Calculated properties

PBE gives Sn4S3Se (Imm2) (remark: doubtful: the gap is so narrow that the bands may be inverted) a hole mass (harmonic mean over directions) of 0.110 m_e.
vdW-DF-C09 predicts that WMoS4 (R3m) (+2% uniaxial strain along [11-20]) has a hole mass (harmonic mean over directions) of 0.592 m_e.